Relaxed structures from a DFT study of SnS2 (P-3m1); 1T polytype, in shear on (0001) along [-1100]

They can include metastable forms, forms that only their symmetry keeps from distorting, and reference structures, such as a clean host or a free molecule. Many lattices were held, and may come from another functional.

The crystal (SnS2), relaxed in r2SCAN+rVV10 with its shear strain held at 1.4% and its other strains free:
{"group": "C2/m", "cell": {"a": 6.345, "b": 3.662, "c": 5.961, "beta": 90.8}, "sites": [["S", "4i", 0.164, 0.5, 0.7543], ["Sn", "2a", 0, 0, 0]]}

The crystal (SnS2), relaxed in r2SCAN+rVV10 with its shear strain held at 3.5% and its other strains free:
{"group": "C2/m", "cell": {"a": 6.345, "b": 3.662, "c": 5.979, "beta": 92.0}, "sites": [["S", "4i", 0.1599, 0.5, 0.7549], ["Sn", "2a", 0, 0, 0]]}

The crystal (SnS2), relaxed in r2SCAN+rVV10 with its shear strain held at 7% and its other strains free:
{"group": "C2/m", "cell": {"a": 6.342, "b": 3.661, "c": 6.047, "beta": 93.95}, "sites": [["S", "4i", 0.1531, 0.5, 0.7571], ["Sn", "2a", 0, 0, 0]]}

The crystal (SnS2), relaxed in r2SCAN+rVV10 with its shear strain held at 10.5% and its other strains free:
{"group": "C2/m", "cell": {"a": 6.337, "b": 3.66, "c": 6.158, "beta": 95.83}, "sites": [["S", "4i", 0.1461, 0.5, 0.7607], ["Sn", "2a", 0, 0, 0]]}

The crystal (SnS2), relaxed in r2SCAN+rVV10 with its shear strain held at 14% and its other strains free:
{"group": "C2/m", "cell": {"a": 6.332, "b": 3.659, "c": 6.304, "beta": 97.6}, "sites": [["S", "4i", 0.1386, 0.5, 0.7652], ["Sn", "2a", 0, 0, 0]]}

The crystal (SnS2), relaxed in r2SCAN+rVV10 with its shear strain held at 17.5% and its other strains free:
{"group": "C2/m", "cell": {"a": 6.328, "b": 3.658, "c": 6.457, "beta": 99.29}, "sites": [["S", "4i", 0.1311, 0.5, 0.7697], ["Sn", "2a", 0, 0, 0]]}

The crystal (SnS2), relaxed in r2SCAN+rVV10 with its shear strain held at 8.75% and its other strains free:
{"group": "C2/m", "cell": {"a": 6.34, "b": 3.66, "c": 6.098, "beta": 94.9}, "sites": [["S", "4i", 0.1496, 0.5, 0.7588], ["Sn", "2a", 0, 0, 0]]}

The crystal (SnS2), relaxed in r2SCAN+rVV10 with its shear strain held at 12.16% and its other strains free:
{"group": "C2/m", "cell": {"a": 6.334, "b": 3.66, "c": 6.225, "beta": 96.68}, "sites": [["S", "4i", 0.1425, 0.5, 0.7628], ["Sn", "2a", 0, 0, 0]]}

The crystal (SnS2), relaxed in rev-vdW-DF2 with its shear strain held at 1.4% and its other strains free:
{"group": "C2/m", "cell": {"a": 6.388, "b": 3.687, "c": 5.885, "beta": 90.8}, "sites": [["S", "4i", 0.1641, 0.5, 0.748], ["Sn", "2a", 0, 0, 0]]}

The crystal (SnS2), relaxed in rev-vdW-DF2 with its shear strain held at 3.5% and its other strains free:
{"group": "C2/m", "cell": {"a": 6.388, "b": 3.686, "c": 5.901, "beta": 92.0}, "sites": [["S", "4i", 0.1603, 0.5, 0.7486], ["Sn", "2a", 0, 0, 0]]}

The crystal (SnS2), relaxed in rev-vdW-DF2 with its shear strain held at 7% and its other strains free:
{"group": "C2/m", "cell": {"a": 6.384, "b": 3.685, "c": 5.971, "beta": 93.95}, "sites": [["S", "4i", 0.1538, 0.5, 0.7509], ["Sn", "2a", 0, 0, 0]]}

The crystal (SnS2), relaxed in rev-vdW-DF2 with its shear strain held at 10.5% and its other strains free:
{"group": "C2/m", "cell": {"a": 6.378, "b": 3.683, "c": 6.089, "beta": 95.82}, "sites": [["S", "4i", 0.1468, 0.5, 0.7548], ["Sn", "2a", 0, 0, 0]]}

The crystal (SnS2), relaxed in rev-vdW-DF2 with its shear strain held at 14% and its other strains free:
{"group": "C2/m", "cell": {"a": 6.371, "b": 3.681, "c": 6.245, "beta": 97.58}, "sites": [["S", "4i", 0.1393, 0.5, 0.7599], ["Sn", "2a", 0, 0, 0]]}

The crystal (SnS2), relaxed in rev-vdW-DF2 with its shear strain held at 17.5% and its other strains free:
{"group": "C2/m", "cell": {"a": 6.365, "b": 3.679, "c": 6.405, "beta": 99.25}, "sites": [["S", "4i", 0.1317, 0.5, 0.7648], ["Sn", "2a", 0, 0, 0]]}

The crystal (SnS2), relaxed in rev-vdW-DF2 with its shear strain held at 8.75% and its other strains free:
{"group": "C2/m", "cell": {"a": 6.382, "b": 3.684, "c": 6.025, "beta": 94.9}, "sites": [["S", "4i", 0.1503, 0.5, 0.7527], ["Sn", "2a", 0, 0, 0]]}

The crystal (SnS2), relaxed in rev-vdW-DF2 with its shear strain held at 12.16% and its other strains free:
{"group": "C2/m", "cell": {"a": 6.374, "b": 3.682, "c": 6.163, "beta": 96.67}, "sites": [["S", "4i", 0.1433, 0.5, 0.7573], ["Sn", "2a", 0, 0, 0]]}

The crystal (SnS2), relaxed in optB88-vdW with its shear strain held at 1.4% and its other strains free:
{"group": "C2/m", "cell": {"a": 6.427, "b": 3.709, "c": 5.91, "beta": 90.8}, "sites": [["S", "4i", 0.1641, 0.5, 0.7488], ["Sn", "2a", 0, 0, 0]]}

The crystal (SnS2), relaxed in optB88-vdW with its shear strain held at 3.5% and its other strains free:
{"group": "C2/m", "cell": {"a": 6.427, "b": 3.709, "c": 5.925, "beta": 92.0}, "sites": [["S", "4i", 0.1603, 0.5, 0.7493], ["Sn", "2a", 0, 0, 0]]}

The crystal (SnS2), relaxed in optB88-vdW with its shear strain held at 7% and its other strains free:
{"group": "C2/m", "cell": {"a": 6.423, "b": 3.708, "c": 5.992, "beta": 93.96}, "sites": [["S", "4i", 0.1538, 0.5, 0.7515], ["Sn", "2a", 0, 0, 0]]}

The crystal (SnS2), relaxed in optB88-vdW with its shear strain held at 10.5% and its other strains free:
{"group": "C2/m", "cell": {"a": 6.416, "b": 3.706, "c": 6.101, "beta": 95.84}, "sites": [["S", "4i", 0.147, 0.5, 0.7551], ["Sn", "2a", 0, 0, 0]]}

The crystal (SnS2), relaxed in optB88-vdW with its shear strain held at 14% and its other strains free:
{"group": "C2/m", "cell": {"a": 6.408, "b": 3.704, "c": 6.248, "beta": 97.61}, "sites": [["S", "4i", 0.1396, 0.5, 0.7597], ["Sn", "2a", 0, 0, 0]]}

The crystal (SnS2), relaxed in optB88-vdW with its shear strain held at 17.5% and its other strains free:
{"group": "C2/m", "cell": {"a": 6.402, "b": 3.702, "c": 6.403, "beta": 99.29}, "sites": [["S", "4i", 0.1319, 0.5, 0.7644], ["Sn", "2a", 0, 0, 0]]}

The crystal (SnS2), relaxed in optB88-vdW with its shear strain held at 12.25% and its other strains free:
{"group": "C2/m", "cell": {"a": 6.412, "b": 3.704, "c": 6.172, "beta": 96.73}, "sites": [["S", "4i", 0.1434, 0.5, 0.7573], ["Sn", "2a", 0, 0, 0]]}
